Simulation summary

Crystal & Method & Remark & Result \\
\hline
Zn on Sn's site in free-standing monolayer 1T-SnS2 & HSE06 hybrid DFT & a lower bound, as the guest's own compounds aren't counted; not checked against measurements & formation energy when neutral (Sn-rich, with Zn from hcp Zn) 1.41 eV; formation energy when neutral (S-rich, with Zn from hcp Zn) 0.05 eV \\
Zr_Mo+V_Te defect complex in free-standing 2H-MoTe$_2$ single layer & rev-vdW-DF2 & a lower bound, as the guest's own compounds aren't counted; not checked against measurements & formation energy when neutral (Mo-rich, with Zr from hcp Zr) 1.03 eV; formation energy when neutral (Te-rich, with Zr from hcp Zr) 0.77 eV \\